Computed values

According to PBEsol, InSn3C3N (space group Pm) has an effective mass of electrons of 0.07 m0. At the r2SCAN level, AlInBAs3 (space group Pmn2_1, No. 31) shows an effective mass of electrons of 0.37 m0. At the PBEsol level, RbNa2SbSeS3 (space group Cm) (remark: doubtful) shows an effective mass of electrons of 0.88 m0. According to r2SCAN+rVV10, Au2NiF8 (space group C2/m, No. 12) (remark: doubtful) has an effective mass of electrons of 0.94 m0. According to r2SCAN, Sn3MgO4 (space group Amm2, No. 38) has an effective mass of electrons of 0.31 m0. According to LDA (VWN), AuCaSrSb (space group F-43m, No. 216) (remark: doubtful) has an effective mass of electrons of 0.32 m0. According to r2SCAN, Pb5S2Se2Te (space group R3m, No. 160) (remark: doubtful) has an effective mass of electrons of 0.16 m0. At the PBEsol level, Mg2YNbO6 (space group R3) (remark: doubtful) shows an effective mass of electrons of 2.01 m0.